MACE-MPA-0 (machine-learned potential) gives CuMg3O4 in No. 8 a shear modulus (Hill average) of 35.36 GPa, a Young's modulus (Hill average) of 97.23 GPa, a Poisson's ratio (Hill average) of 0.375, a longitudinal speed of sound in a polycrystal of 6.917 km/s, a transverse speed of sound in a polycrystal of 3.096 km/s and an elastic Debye temperature of 463.7 K.

SevenNet-l3i5 (machine-learned potential) predicts that double perovskite Pb2ScSbO6 has a formation energy of -1.86 eV per atom.

PET-MAD-S 1.6 (machine-learned potential) gives ordered Cd0.5Zn0.5S0.2Se0.8 in No. 8 a bulk modulus of 56 GPa.

DFT-PBE predicts that W2TeO9 in No. 65 has a calculated band gap of 1.19 eV.

In the lab, unstrained TlLa3 (L1_2, AuCu3 type, Pm-3m) shows a band gap of 0 eV (a metal, no gap). rev-vdW-DF2 predicts that TlLa3 in No. 221 (-2.4% biaxial strain in the (001) plane) has a calculated band gap of 0.00 eV.

DFT (LDA) predicts that PbHfGeSiO8 in No. 2 has an electron effective mass of 0.36 electron masses.

DFT-PBEsol gives ordered Cd0.5Hg0.5Te in No. 156 a lowest optical phonon at the zone centre (negative if imaginary) of 22.11 cm⁻¹.

MACE-MPA-0 (machine-learned potential) gives Mn3CoLi2O8 in No. 160 a volume of 10.3 Å³ per atom.

PET-OMat-S (machine-learned potential) predicts that Si2CGe in R3m (+1.5% uniaxial strain along [11-20]) has a volume of 15.5 Å³ per atom.

In experiments on unstrained FeCO3 (calcite type, R-3c), the ordered moment is 5 μB (for Fe, neutron diffraction). DFT (r2SCAN) gives siderite (FeCO3) in No. 167 (-3% uniaxial strain along [1-100]) a density of states within about 0.2 eV of the Fermi level of 0.820 states/eV per atom, a spin polarisation near the Fermi level of -100 %, a largest spin moment on one atom of 3.673 μB, an energy relative to the unstrained cell of 4.457 meV/atom and a uniaxial stress, positive in tension of -4.730 GPa.

SevenNet-0 (machine-learned potential) gives Pb2Fe2Sm in No. 139 (remark: without LO-TO splitting) a highest zone-center phonon of 244 cm⁻¹.

PBE+U predicts that BaAs2V2O8 in R-3 has a magnetic moment of 0.00 μB per atom.

MACE-MPA-0 (machine-learned potential) predicts that Sn2NiAu in No. 187 (-2.4% biaxial strain in the (0001) plane) has a volume of 20.1 Å³ per atom.

WC gives BiFe2KAs in No. 107 a density of states within about 0.2 eV of the Fermi level of 0.470 states/eV per atom, a spin polarisation near the Fermi level of 11.80 % and a largest spin moment on one atom of 2.064 μB.

DFT-PBEsol gives KLaSn2O6 in P4/mmm (+2.4% biaxial strain in the (001) plane) a volume of 13.9 Å³ per atom.

DFT-PBEsol gives ordered InP0.5Sb0.5 in No. 160 a volume of 29.9 Å³ per atom.

PW91 gives Al2Nb8C3N3 in No. 164 (remark: doubtful: it includes the strain energy of another functional's geometry) a formation energy of -0.76 eV per atom.

Measurements on RuSrO3 (orthorhombic perovskite, Pnma) find a saturation moment per atom of 0.28 μB. DFT-PBEsol gives tetragonal RuSrO3 in No. 140 a magnetic moment of 0.36 μB per atom.

DFT (LDA) predicts that TiAl2SrO6 in No. 155 has a hole mass (harmonic mean over directions) of 1.302 m_e.

PBE0 gives farringtonite Mg3P2O8 a calculated band gap of 7.67 eV.

DFT (LDA) gives InCuPt2 in No. 123 a volume of 14.7 Å³ per atom.

DFT-PBE predicts that Y3Si6N11 in No. 100 (at 3 GPa) has a lattice constant a of 9.893 Å, a lattice constant c of 4.852 Å, a density of 4.121 g/cm³, a mean distance to the nearest neighbour of 1.815 Å, a shortest distance from N to its first shell of neighbours of 1.677 Å and a longest distance from N to its first shell of neighbours of 1.755 Å.

DFT-PBEsol predicts that Nb2Hg2O7 pyrochlore (-0.5% biaxial strain in the (001) plane) has a volume of 12.9 Å³ per atom.

SevenNet-0 (machine-learned potential) gives Ge2Si3C3Sn2 in No. 160 a lowest optical phonon at the zone centre (negative if imaginary) of 23.57 cm⁻¹.